Mg2CrMn3S8 (space group R-3m), P substituting for S (next to 1 Mg and 3 Mn), 1 in 16; hybrid DFT (HSE06) (remark: doubtful: it includes the strain energy of another functional's geometry); substitution energy: 1.4 eV
rock-salt SnTe (space group Fm-3m), Ru substituting for Sn, 1 in 16; r²SCAN+rVV10; substitution energy: 1.9 eV
Sr3Pt7Au2 (space group C2/m), Cd substituting for Au, 1 in 6; r²SCAN+SOC (remark: doubtful: it includes the strain energy of another functional's geometry); substitution energy: -0.2 eV
KGeH3 (potassium germyl) (space group P21/m), Sb_Ge center, 1/6 substitution; r²SCAN+rVV10 (remark: doubtful: it includes the strain energy of another functional's geometry); substitution energy: 1.7 eV
BaIr8P4 (space group P-1), S_P center, 1/8 substitution; PET-OMat-S (machine-learned potential); substitution energy: 1.2 eV
ZrSe3 (space group P21/m), Sn substituting for Se (site 2 of 3), 1 in 24; r²SCAN+D3(BJ); substitution energy: 0.9 eV
Y4GeBiSe2 (space group P2/m), Pb_Bi center, 1/4 substitution; DFT (r2SCAN); substitution energy: 0.7 eV
HfPt4S2Se8, Sb_Se center (site 6 of 8) in a sheet, 1/16 substitution; PET-MAD-S 1.6 (machine-learned potential) (remark: doubtful: the cells may differ in a second way, such as a distortion that only some of them made, so their differences needn't come from the stated change); substitution energy: 0.4 eV